TlPbI2Br (P21/m); DFT-PBEsol; density: 5.684 g/cm³; mean distance to the nearest neighbour: 3.133 Å; lattice constant a: 4.413 Å; lattice constant b: 16.96 Å; lattice constant c: 5.819 Å; β of the conventional cell: 90.58 °
YGa7N8 (Cmmm); DFT-PBEsol; density: 7.096 g/cm³; mean distance to the nearest neighbour: 2.080 Å; lattice constant a: 6.134 Å; lattice constant b: 8.545 Å; lattice constant c: 6.152 Å; mean distance from the Ga site to its 6 nearest neighbours: 2.144 Å
rutile VO2, collinear AFM, moments changing sign from one (110) plane to the next; DFT-PBE; density: 4.605 g/cm³; mean distance to the nearest neighbour: 1.919 Å; vs experiment: VO2 (C4 (rutile type), P42/mnm): density = 4.65 g/cm³
Zr3PtS8 (R-3m); DFT-PBE; density: 4.411 g/cm³; mean distance to the nearest neighbour: 2.498 Å; lattice constant a: 7.409 Å; lattice constant c: 17.23 Å; mean distance from the Zr site to its 6 nearest neighbours: 2.577 Å
CrNbHfN3 (P3m1); DFT-PBEsol (remark: not the ground state); density: 9.985 g/cm³; mean distance to the nearest neighbour: 2.136 Å; lattice constant a: 3.097 Å; lattice constant c: 7.317 Å; mean distance from the Nb site to its 6 nearest neighbours: 2.213 Å
FePd (R-3m); DFT-PBE; density: 9.677 g/cm³; mean distance to the nearest neighbour: 2.681 Å; lattice constant a: 2.720 Å; lattice constant c: 13.04 Å; mean distance from the Fe site to its 12 nearest neighbours: 2.700 Å
rock-salt BaTe (Fm-3m); DFT (r2SCAN); density: 4.997 g/cm³; mean distance to the nearest neighbour: 3.531 Å; lattice constant a: 7.062 Å; mean distance from the Te site to its 6 nearest neighbours: 3.531 Å; vs experiment: density = 5.13 g/cm³ (298 K), a = 7 Å (cF8)
Sn2SbAsTe5 (P3m1); rev-vdW-DF2; density: 6.359 g/cm³; mean distance to the nearest neighbour: 3.055 Å; lattice constant a: 4.332 Å; lattice constant c: 17.23 Å; mean distance from the Sn site to its 6 nearest neighbours: 3.152 Å
SrMnPt (Imma); DFT-PBEsol (remark: not the ground state); density: 9.522 g/cm³; mean distance to the nearest neighbour: 2.873 Å; lattice constant a: 5.435 Å; lattice constant b: 5.693 Å; lattice constant c: 7.613 Å; mean distance from the Mn site to its 6 nearest neighbours: 2.731 Å
CdBe3S2Te2 (Cmm2); DFT (r2SCAN); density: 4.524 g/cm³; mean distance to the nearest neighbour: 2.301 Å; lattice constant a: 7.764 Å; lattice constant b: 7.901 Å; lattice constant c: 5.491 Å; mean distance from the Be site to its 4 nearest neighbours: 2.336 Å
Zr3Mn3Bi2 (R32); DFT-PBE; density: 8.945 g/cm³; mean distance to the nearest neighbour: 2.786 Å; lattice constant a: 7.864 Å; lattice constant c: 8.905 Å; mean distance from the Mn site to its 14 nearest neighbours: 3.205 Å
LaCoMnSi2 (I-4m2); DFT-PBEsol; density: 6.458 g/cm³; mean distance to the nearest neighbour: 2.458 Å; lattice constant a: 4.031 Å; lattice constant c: 9.779 Å; mean distance from the La site to its 18 nearest neighbours: 3.205 Å